First-principles data

We ran optB88-vdW//rev-vdW-DF2 on NH2* on Si-terminated Mo5Si3(110) (remark: the same calculation in rev-vdW-DF2 missed its lab check) and found that its formation energy (reference species: NH3(g), H2(g)) is -1.27 eV.

We ran r²SCAN on Cl(i) in PtAl2 intermetallic (#225) (most stable site, Cl replaces Pt and kicks it off its lattice site, Cl bonded to 8 Al, displaced Pt off-lattice) and found that its energy quantum of the softest of the three localised chlorine vibrations with the host held fixed is 13 meV, its Cl vibrational energy ħω (middle of three modes, frozen host lattice) is 13 meV and its highest of the three localised-mode energies of chlorine (frozen host) is 22 meV.

When the O(i)–W(Hf) complex in monoclinic HfO2 (charge -1, spin 1/2, about C1 symmetry, nucleus: W with 8 O at 1.96 to 2.33 Å, part of the defect and with the most spin) is calculated with HSE, the integrated spin magnetization in the atom's Voronoi volume is 0.774 electrons, the l = 0 projected spin population in the atom's PAW sphere is 0.048 electrons, the integrated p spin density inside the atomic PAW sphere is 0.002 electrons and the atomic d spin population ρd (PAW sphere) is 0.749 electrons.

We ran GGA-PBEsol on the L10 TiAl(101) / 7.2 Cl atoms per nm² / L10 TiAl(101) junction (sequence from the lowest layer up, close-packed rows parallel, top and bottom leads aligned) (remark: the same calculation in r2SCAN missed its lab check; an idealized interface; the parted faces rebuild; a lower structure may exist) and found that its W_sep at the weakest cut is 1.11 J/m2.

We ran optB88-vdW//rev-vdW-DF2 on the reaction Rh(CH2CHCH2)(CO)2* → Rh(CO)2* + CH2CHCH2* on Rh(211) precovered with 7.5 O per nm² (1.07 nm² cell) (remark: the same calculation in rev-vdW-DF2 missed its lab check on clean surfaces' barriers; the layer rearranges into a higher form than its reference, and a lower one may exist; it binds differently on the clean surface; the clean surface's value is doubtful) and found that its ΔETS relative to the clean surface (gas-phase reference for both) is 2.04 eV.

We ran HSE06-D3(BJ)//r2SCAN+rVV10 on the etch step (*NH)2(*O)SiF + HF(g) + NH3(g) → (*NH)2SiF2 + *OH + NH3(g) (HF breaking the Si-O back bond, with NH3 as the proton's relay; NH in place of two of the site's O neighbours) on α-cristobalite SiO2(101) with 4.9 single silanols per nm² (1.63 nm² cell) (remark: r2SCAN+rVV10 missed its lab check on barriers; a higher saddle may lie on the way; the products lie above the transition state; the saddle covers only a later part of the step) and found that its ΔETS vs. isolated reactants is -0.31 eV.

When a free-standing (-111) film of 6 cation layers cut from monoclinic (P21/c) ZrO2 (2×1 cell, bare, doped with 2 Al for Zr and 1 O vacancy per 89 Å² cell, dopants in the second cation layer) is calculated with r2SCAN+rVV10 (remark: not checked against measurements; the k-mesh can miss a band edge), the vacuum level on the side nearer the dopants minus the valence band edge energy is 6.65 eV, the energy from the valence band maximum to the vacuum level at the far face is 6.85 eV, the electron affinity Eea of the film face nearer the dopant atoms is 2.74 eV, the χ (surface far from the dopants) is 2.95 eV and the computed electronic band gap (counting any surface states) is 3.91 eV.

When the first transition state in the aqueous cleavage of the Si-P bond of SiH2(OH)-PH2 (a cluster model of phosphorus-doped silicon) by NH2O⁻ (3 further explicit waters, etchant at 1 mol/L, associative path; at this point: Si-O forms) is calculated with B3LYP-D4/C-PCM, the Si–P distance to the leaving group is 2.269 Å, the magnitude of the imaginary vibrational frequency is 72 1/cm, the interatomic distance r(Si-O) for the developing bond is 2.495 Å and the attack angle relative to the bond to the leaving group is 77 deg.

When V(Si) in zircon (ZrSiO4) (charge 0, spin 1, about C1 symmetry, nucleus: O with 1 O at 1.20 Å and 2 Zr at 2.46 to 2.68 Å, 1.2 Å from the atom with the most spin) is calculated with PBEsol on HSE06 geometries (remark: a lower, rearranged state exists; the state is in doubt), the ¹⁷O isotropic hyperfine coupling constant is -12.7 MHz, the uniaxial hyperfine constant b of the oxygen-17 nucleus (A∥ = a + 2b) is 34.2 MHz, the nuclear quadrupole coupling constant of ¹⁷O is -9.94 MHz and the integrated spin magnetization in the atom's Voronoi volume is 0.774 electrons.

When CO* elimination from Ir(acac)(CO)2* to Ir(acac)(CO)* on Ir(111) precovered by 15.5 Zn per nm² (1.61 nm² cell, acac: acetylacetonate) is calculated with rev-vdW-DF2 (remark: this method missed its lab check on clean surfaces' barriers; it binds differently on the clean surface), the ΔETS relative to the clean surface (gas-phase reference for both) is 2.87 eV.

We ran optB88-vdW on rev-vdW-DF2 geometries on an ordered monolayer of the aminosilane C15H33NSi (O-H* + R-SiMe2(NMe2) → O-SiMe2R* + HNMe2, R = undec-10-enyl) on surface-hydroxylated alpha-Al2O3(0001) with bridged OH groups at an areal density of 15.3 nm⁻² (2-molecule cell, 3.41 molecules/nm²) (remark: not checked against measurements) and found that its energy change per molecule on reaction of the gas with the uncoated surface (negative if energy is released) is -0.51 eV.

When the band of the symmetric C-H stretch of CH3 bonded to N (2 modes per cell) at the reacting site before the step SiMe3* → SiMe2* + Me* (earlier: SiMe3(NMe2) dissociates at its bond to NMe2) on bare Al(111) (1.1 nm² cell) is calculated with rev-vdW-DF2, the mean bond distance of the stretching bonds is 1.106 Å.